Calculated properties

Calculations on the (001) surface of VAl12 [Im-3] (3.8 Å film) with HSE06 (remark: doubtful) yield a spin polarisation near the Fermi level of 5.07 %.

Calculations on Mg2Cd3Se3Te2 [R3m, No. 160] with r²SCAN yield a hole mass (harmonic mean over directions) of 0.353 m_e.

With PBEsol, we obtain for Rb2Na2MgCd3Bi4 [Fmm2] a shear modulus (Hill average) of 8.19 GPa, a Young's modulus (Hill average) of 21.22 GPa, a highest zone-centre vibration of the computed cell of 213.0 cm⁻¹, an energy of mixing from RbNaMg2Bi2 and RbNaCd2Bi2 in the P4mm structure of -3.742 meV/atom, a Poisson's ratio (Hill average) of 0.296 and a longitudinal speed of sound in a polycrystal of 2.183 km/s.

With PBEsol, we obtain for the (110) surface of TaMo10 [C2/m] (8.3 Å film) a surface energy of 3.45 J/m².

With LDA, we obtain for InGa2Al3P6 [C2, No. 5] a mean electron effective mass of 0.36 electron masses.

With MS-B86bl, we obtain for Ir3RhSi4 [Pm, No. 6] a density of states within about 0.4 eV of the Fermi level of 0.369 states/eV per atom.

Calculations on the (110) surface of Ti3CrRu4 [P4/mmm, No. 123] (6.4 Å film) with r²SCAN yield a density of states within about 0.2 eV of the Fermi level of 0.822 states/eV per atom and a largest spin moment on one atom of 3.256 μB.

Calculations on ScTi3Co6Ni2 [R3m, No. 160] with PBEsol yield a volume of 12.1 Å³ per atom.